Computed values

crystal, symmetry, method, remark, energy of mixing from TiGeO4 and TiSiO4 in the Cmmm structure [meV/atom]
Ti₂SiGeO₈, #71, r2SCAN+D3(BJ)-ATM, doubtful: it includes the strain energy of another functional's geometry, 2.724